DFT results

1. C12H15ClN2OS (No. 2): r²SCAN+rVV10 shifted to the HSE06 gap refractive index (589 nm, 42° from c) 1.66, index of refraction at 27° to the a-axis for a wavelength of 589 nm 1.72, 589 nm refractive index along an indicatrix axis inclined at 15° to b 1.89
2. In12 Mg3 Sn1 (No. 123): r2SCAN zz component of the Sn electric-field-gradient tensor in its principal axis system 4.22 ×10²¹ V/m², electric field gradient asymmetry η at the tin nucleus 0.00
3. As5 Cl1 Sr8 (No. 82): r²SCAN+rVV10 shifted to the HSE06 gap refractive index at 589 nm (E ⊥ c) 3.26, real part of the refractive index for E ∥ c at 589 nm 3.48
4. Ge2 La1 Ta1 V1 (No. 119): r2SCAN mean La Bader volume 21.5 Å^3, mean Ta Bader volume 19.0 Å^3, mean V Bader volume 13.5 Å^3, mean Ge Bader volume 23.0 Å^3